compound, symmetry, case, theory, result
tetragonal Fe3Ga, I4/mmm, -, PBEsol, lattice constant a 4.005 Å; c-axis length 5.670 Å; theoretical density 8.663 g cm⁻³; mean distance to the closest neighbouring atom 2.453 Å; mean separation ⟨d⟩ between gallium and its 8 closest neighbors 2.453 Å
monoclinic FeCoNi2B2, Cm, "Zn-for-Co substitution (Zn_Co), 1 out of 6", r2SCAN, lattice constant a 7.063 Å; length of lattice vector b 4.194 Å; c-axis length 5.021 Å; average of the 15 shortest interatomic distances from the doping site 2.505 Å; volumetric strain based on volume per atom 0.705 %
FrMnCl3, P63/mmc, -, r2SCAN, lattice constant a 7.419 Å; c-axis length 6.243 Å
LaPdSi, P63/mmc, "Al substituting for Si, 1 in 8", r2SCAN, lattice constant a 4.265 Å; c-axis length 8.651 Å; average of the 3 shortest interatomic distances from the doping site 2.485 Å; volumetric strain based on volume per atom 0.668 %
hexagonal HfNb4C3, P63/mmc, "N-for-C substitution (N_C) (site 2 of 2), 5.56% N doping", r2SCAN, lattice constant a 3.152 Å; c-axis length 25.53 Å; average of the 6 shortest interatomic distances from the doping site 2.279 Å; volumetric strain based on volume per atom -0.040 %
monoclinic ScTl2SbTe4, P2/m, "Ge-for-Sb substitution (Ge_Sb), 1 out of 4", r2SCAN, lattice constant a 7.605 Å; length of lattice vector b 4.336 Å; c-axis length 8.288 Å; average of the 6 shortest interatomic distances from the doping site 3.001 Å; volumetric strain based on volume per atom -1.903 %
TiCo2Al, -, "(100) film, about 9 Å thick (on the ordered crystal's own axes)", PBEsol, lattice constant a 3.780 Å; length of lattice vector b 8.229 Å; mean distance to the closest neighbouring atom 2.401 Å; thickness t measured between outermost atomic centres 7.924 Å
tetragonal Ti2TaSb, P42/mmc, -, r2SCAN, lattice constant a 5.197 Å; c-axis length 5.289 Å